With r2SCAN+U+rVV10, we obtain for tetragonal RbTl2CuCl5 [I422] a Vzz(Tl) of -9.45 ×10²¹ V/m², an EFG asymmetry parameter η at the Tl site of 0.18, a Vzz(Cu) of -17.4 ×10²¹ V/m², an EFG asymmetry parameter η at the Cu site of 0.08, a magnitude of e²qQ/h at the Cu site of 92.6 MHz and a highest ν_NQR(Cu) of 46.3 MHz.

With r2SCAN meta-GGA, we obtain for tetragonal Ba2PdAg3In4 [P-4m2] a real part of the dielectric function at 633 nm of -13 and an ε2 at 633 nm of 13.